r2SCAN + SOC run on CsCeAgS3 in Cmcm finished: r2SCAN E_g w/ SOC = 0.90 eV
r2SCAN+rVV10 run on CaV2F12 in P-1 finished: elastic modulus c45 = 4.1 GPa, elastic modulus c46 = 0.6 GPa, elastic modulus c56 = -4.0 GPa
r2SCAN+rVV10 run on Ag2CdSnS4 in I-42m finished: CBM effective mass = 0.14 mₑ
r2SCAN run on Pr3Tl5 in Cmcm finished: Drude plasma frequency = 2.62 eV, Fermi-surface rms average of v_F = 3.74 ×10⁵ m/s, product of electrical resistivity ρ and carrier mean free path λ = 29.0 ×10⁻¹⁶ Ω m², smallest intraband plasma frequency = 2.34 eV, largest principal plasma frequency = 2.79 eV, resistivity–mean free path product along the best axis = 26.6 ×10⁻¹⁶ Ω m²
r2SCAN run on UGe2 in Cmmm finished: Ge–Ge nearest-neighbor distance = 2.62 Å, U–Ge nearest-neighbor distance = 2.96 Å
r2SCAN run on Co2Si-type Fe2P finished: saturation magnetization = 1.07 T, Fermi-level spin polarization = -50 %; vs expt.: Fe2P (hexagonal, P-62m): saturation moment per atom = 0.98 μB
HSE06 run on Bi5FeTi3O15 in P21 finished: theoretical energy gap = 3.42 eV; vs expt.: Bi5FeTi3O15 (Aurivillius, Cmc21): optical gap = 3.3 eV (298 K, direct allowed transition, approximate, polycrystalline film, optical)
r2SCAN+rVV10 shifted to the HSE06 gap run on PbO2 in P21/m finished: theoretical onset–gap separation (E_onset − E_gap) = 0.06 eV, E_onset (direct absorption, α = 10/μm) = 3.09 eV, direct contribution to the absorption coefficient at 589 nm = 0.00 per μm, η_max of an ideal 0.5 μm thick solar cell (direct transitions only) = 14.6 %